Computed values

- Ni1 Pd1 Si2 in Pmc21: GGA-PBEsol atomic volume 13.2 A^3/atom
- Ge3 Si2 in Cm: PET-OMat-S (machine-learned potential) atomic volume 22.3 A^3/atom
- BAl2P2As in Imm2, (100) surface, 5.5 Å film: PBE+D3(BJ) ionisation energy 5.38 eV
- Ga5BAs6 in P3m1: GGA-PBEsol lattice parameter a 3.929 angstrom, c 19.28 angstrom
- FePtNi2 in Pmmm, (110) surface, 8.4 Å film: r²SCAN E_vac − EF 5.12 eV
- Ag2 Cd1(001) slab in Immm, 9.0 Å thick layer: GGA-PBE surface energy σ 0.83 J/m²
- Bi1 Sb1 Te3 in C2/m, ultrathin sheet, 2-layer stack: LDA computed bandgap 0.41 eV
- Al4 Mg1(010) slab in P-1, 14.1 Å thick layer: GGA-PBEsol computed bandgap 0.00 eV
- rhombohedral elemental bismuth in R-3m: GGA-PBEsol (remark: doubtful) electronic density of states near the Fermi level (within about 0.2 eV) 0.063 states/eV per atom
- Cl7 Mn2 Rb3 in I4/mmm, neutral missing Rb atom (12-fold site), 24-site supercell: GGA-PBE computed max. energy gap near EF 0.998 eV, computed occupied-unoccupied gap 0.000 eV
- Mg3ZnO4 in P4/mmm, (110) surface, 6.3 Å film: GGA-PBEsol ionisation energy 4.80 eV
- Al3 Ga1 N6 Y2 in P1: GGA-PBEsol direction-averaged hole mass mh (harmonic mean) 1.254 m0, energy of mixing ΔE_mix (reference states: YAl2N3 and YGa2N3, both in space group Cmc21) 1.357 meV/atom
- hafnium zirconate in I41/a: CHGNet 0.3.0+D3(BJ) (machine-learned potential) atomic volume 11.3 A^3/atom
- Mg1 Pb1(001) slab in C2/m, 21.4 Å thick layer: r2SCAN+rVV10 (remark: doubtful: it includes the strain energy of another functional's geometry) surface energy σ 0.50 J/m²
- C4 Si2 Ta1 Ti1 in P3m1, Ti-site Pb, site fraction 1/4: RPBE electronic density of states near the Fermi level (within about 0.4 eV) 0.230 states/eV per atom
- Al1 Ga4 In1 N6 in P3m1, neutral Ga interstitial, 36-site supercell: PBE0@PBE computed occupied-unoccupied gap 1.372 eV, net magnetic moment of the simulation cell (spin only) 1 μB, largest atomic spin magnetic moment 0.129 μB